Computed values

Compound & Space group & System & Functional & Remark & Result \\
\hline
Sc2Rh4Pt2B & I4/mmm, No. 139 & substitutional Cl impurity at the B site, 1 in 4 & r2SCAN+rVV10 & - & near-Fermi-level density of states (DOS, window half-width ≈ 0.4 eV) 0.586 states/eV per atom \\
Pt3Ag5 & P4/mmm & (110) surface, 9.9 Å film & rMS-RPBEl & - & computed band-gap energy 0.00 eV \\
Ag2CuSnSe4 & I-42m & (100) surface, 5.7 Å film & r2SCAN+D3(BJ) & - & vacuum work function 5.20 eV \\
Zr3TiSeTe7 & P3m1, No. 156 & - & HISS & - & near-Fermi-level density of states (DOS, window half-width ≈ 0.4 eV) 0.184 states/eV per atom \\
Ba2Ga3Al4Ge & P-4m2, No. 115 & substitutional Bi impurity at the Ge site, 1 in 4 & DFT-PBEsol & - & near-Fermi-level density of states (DOS, window half-width ≈ 0.4 eV) 0.274 states/eV per atom \\
PbClBr & Pnma, No. 62 & - & DFT-PBEsol & - & volume per atom 26.6 Å^3/atom \\
ruthenium diselenide & C2/m, No. 12 & two-dimensional structure, 1 layer & SG4 & - & IP 4.69 eV \\
HgZnSeTe & P3m1 & - & DFT-r2SCAN & - & lattice parameter a 4.323 Å; length of lattice vector c 14.35 Å; crystallographic density D_x 6.756 g/cm3; average distance from each atom to its closest neighbor 2.631 Å; shortest interatomic distance 2.585 Å \\
NiCu8Ga6(0001) slab & R-3, No. 148 & 9.9 Å film & DFT-PBEsol & - & computed band-gap energy 0.00 eV \\
MgGa2SnN4 & Pm, No. 6 & neutral O at an interstitial site, 32-atom cell & DFT-HSE06 & - & computed largest spacing between adjacent energy levels near the Fermi level 2.213 eV; computed occupied-unoccupied gap 2.213 eV \\
Dy3PdIn5 & P-62m & - & DFT-PBEsol & doubtful & lattice parameter a 7.481 Å; length of lattice vector c 4.415 Å \\
Y3RhPd2InSn2 & Amm2 & - & vdW-DF-cx & - & near-Fermi-level density of states (DOS, window half-width ≈ 0.2 eV) 0.539 states/eV per atom \\
Ru2NiB2 & P4/mbm & neutral Ru vacancy, 40-atom cell & DFT-PBEsol & - & near-Fermi-level density of states (DOS, window half-width ≈ 0.4 eV) 0.625 states/eV per atom \\
cesium hexafluorotitanate(110) slab & Fm-3m, No. 225 & 6.4 Å film & DFT-HSE06 & - & CBM depth below vacuum 2.23 eV \\
LuAgTe2(101) slab & P-42_1m, No. 113 & 7.7 Å film & AM05 & - & CBM depth below vacuum 3.78 eV \\
CuInO3 & R3m & - & DFT-r2SCAN & - & lattice parameter a 3.402 Å; length of lattice vector c 16.85 Å; crystallographic density D_x 6.675 g/cm3; average distance from each atom to its closest neighbor 1.928 Å; shortest interatomic distance 1.836 Å \\
Co4Ni3Ag & P2/m, No. 10 & neutral Ag on the Co site (next to 4 Ag, 6 Co and 2 Ni), 32-atom cell & DFT-r2SCAN & - & near-Fermi-level density of states (DOS, window half-width ≈ 0.4 eV) 0.859 states/eV per atom; DOS spin polarization near E_F -68.65 %; net spin magnetic moment per cell 36.51 Bohr magnetons; largest on-site spin moment 2.039 Bohr magnetons \\
HfWO4 & I41md & (110) surface, 7.2 Å film & DFT-HSE06 & - & computed min. direct gap 0.756 eV \\
In2Al5P2As5 & Cm & neutral P vacancy (next to 4 Al), 42-atom cell & DFT-r2SCAN & - & average outward breathing displacement of the defect's nearest neighbours -0.112 Å; maximum host-atom displacement 0.424 Å \\
MgAc2O4(100) slab & I4/mmm, No. 139 & 3.9 Å film & DFT-r2SCAN & - & CBM depth below vacuum 1.24 eV \\
Nb2V2C3 & R3m, No. 160 & substitutional N impurity at the C site (site 1 of 3), 1 in 12 & r2SCAN+SOC & - & near-Fermi-level density of states (DOS, window half-width ≈ 0.4 eV) 0.530 states/eV per atom \\
Ta4Mo & R-3m & - & MS0 & - & volume per atom 17.1 Å^3/atom \\
ZrTiSnS6 & P3m1, No. 156 & substitutional Ta impurity at the Ti site, 1 in 4 & PET-OMat-S (machine-learned potential) & doubtful: it includes the strain energy of another functional's geometry & substitution energy 0.64 eV \\
Pd5Sn2(110) slab & Ibam, No. 72 & 11.5 Å film & DFT-r2SCAN & - & near-Fermi-level density of states (DOS, window half-width ≈ 0.2 eV) 0.436 states/eV per atom \\